First-principles data

LiCa₂Ge₃ (Pnnm, no. 58), r2SCAN structure, axes c < a < b by DFT-HSE06 → ρλ along the a axis at constant λ 75.8 ×10⁻¹⁶ Ω m², b-axis ρ₀λ figure of merit in the constant-mean-free-path approximation 679 ×10⁻¹⁶ Ω m², ρ₀λ product along c (constant mean free path approximation) 17.9 ×10⁻¹⁶ Ω m², ρ×λ figure of merit (constant mean free path, from the isotropic average of the conductivity tensor) 42.5 ×10⁻¹⁶ Ω m²
polar orthorhombic (Pca21) ZrO₂ with Si on 6.25% of the cation sites, (111) film at -1% biaxial strain, one quasi-random Zr30Si2O64 cell, lowest unconstrained path found for polarization reversal in 32 formula units by HSE06 on r2SCAN+rVV10 geometries (remark: not checked against measurements; the path passes a structure below both polar states) → ferroelectric switching energy barrier 2.8 meV per formula unit
pristine TiN(100), reaction [C2H5O]* + Ru(tmm)(CO)3 → [C2H5O]Ru(tmm)(CO)2* + CO (Ru(tmm)(CO)3 = tricarbonyl(trimethylenemethane)ruthenium) at a full inhibitor layer of ethanol (bound by EtOH → C2H5O* + ½ H2; 6.7 per nm²), 1.78 nm² cell, gas at 10 Pa by transition-state theory on r2SCAN+rVV10 (remark: not checked against measurements; from a constrained structure, not a true saddle; its electronic state is in doubt; with estimated vibrations) → log10(A / s⁻¹) for the reaction from the adsorbed state at 250 °C 11.3, common logarithm of the forward reaction rate coefficient (per second, from the adsorbed state) at 250 °C -38.5
germanium (Ge) (Fd3̄m, no. 227), 1/2[110](001) slip, between atomic planes 1.42 Å apart by DFT-r2SCAN (remark: not checked against measurements) → unstable stacking-fault energy, relaxed only along the normal 2133 mJ/m², normalised shear displacement at the peak of the γ-line, out-of-plane relaxation only 0.5, maximum restoring stress, relaxation along the plane normal only 19.10 GPa
HfO2 (Pca21), vacancy of Hf, charge -3, spin 1/2, about C1 symmetry, nucleus: O with 2 Hf at 2.11 to 2.12 Å and 1 O at 2.20 Å, with the most spin by DFT-HSE06 (remark: this charge is never the stable one; the electron may be partly the host's own) → ¹⁷O principal hyperfine coupling constant (smallest in magnitude) 75.6 MHz, intermediate-magnitude principal value of the ¹⁷O hyperfine tensor 77.5 MHz, oxygen-17 hyperfine interaction tensor eigenvalue farthest from zero -292 MHz, core-polarization contribution to the ¹⁷O isotropic hyperfine coupling constant 106 MHz
*CH₃F → *CH₃ + *F over Mo(110) by r2SCAN+rVV10//rev-vdW-DF2 (remark: the same calculation in rev-vdW-DF2 missed its lab check) → forward barrier Ea,fwd, referenced to the adsorbed reactant 0.73 eV, energy of the activated complex relative to the reactant in the gas phase 0.27 eV
reduced-density amorphous InGaZnO₄ (ρ = 5.53 g cm⁻³), Ga atom (bonded to 4 O at 1.82 to 1.89 Å) (the higher in coupling of 2 such), defect-free, quenched sample 6 by DFT-r2SCAN (remark: such values missed their lab check; a learned potential made the glass) → ⁷¹Ga quadrupolar coupling constant C_Q 14.0 MHz, quadrupolar asymmetry parameter ηQ 0.49
interstitial O in amorphous In-Zn oxide (In:Zn = 5:1), at a site where it rests at charge 0 as a peroxide ion, with O bonded to In at 2.11 Å, In at 2.27 Å, and O bonded to Zn at 2.15 Å, In at 2.23 Å, In at 2.23 Å, Fermi level at the conduction band minimum, against ½O2 by HSE06 (relaxed in HSE06) (remark: a learned potential made the glass; not checked against measurements, and a related check on crystals missed; one site in one model) → charged-state formation energy (q = 0) 0.47 eV, charged-state formation energy (q = -1) 0.61 eV, charged-state formation energy (q = -2) -0.19 eV